Simulation summary

Crystal; System; Method; Remark; Quadrupole coupling C_Q of ⁶⁷Zn [MHz]
a-Ga-Zn-O (cation ratio Ga:Zn = 1:5); Zn atom (bonded to 4 O at 1.89 to 1.99 Å), defect-free, quenched sample 4; LAK on r2SCAN geometries; "such values missed their lab check; a learned potential made the glass; the sign means little, as η is near 1"; -17.3